Computed values

Crystal  Case  Method  Remark  (0/-1) charge transition level above the VBM of amorphous Si3N4 [eV]
La-for-Si substitution near the SiO2/Si3N4 interface  a-SiO2 side, 1.8 Å from interface 2, local coordination 1 N + 3 O  HISS  one site in one model; the same calculation in HSE06 missed its lab check  0.87